Simulation summary

We ran PBEsol+DMFT on TaTiN<sub>2</sub> (space group P31m) and found that its largest long-lived d-shell local moment in the paramagnetic state is 0.086 μB, its highest instantaneous on-site magnetic moment of the d electrons is 1.427 μB and its mass enhancement m*/m is 1.087.
When TaTiSi (space group Fmmm) is calculated with PBEsol+DMFT, the largest long-lived d-shell local moment in the paramagnetic state is 0.086 μB, the highest instantaneous on-site magnetic moment of the d electrons is 1.623 μB and the mass enhancement m*/m is 1.097.